DFT results

r²SCAN+rVV10 gives La₃SnO (Pm3̄m) a net spin moment of 0.00 μB/atom.

PBEsol gives Y₂Mo₁₀Rh₃ (I4/mmm) a net spin moment of 0.00 μB/atom.

r2SCAN predicts that SrPmAlO₄ (I4mm) (remark: 4f moments left out) has a net spin moment of 0.00 μB/atom.

r2SCAN gives LaTiTaO₆ (Pna2₁) a net spin moment of 0.00 μB/atom.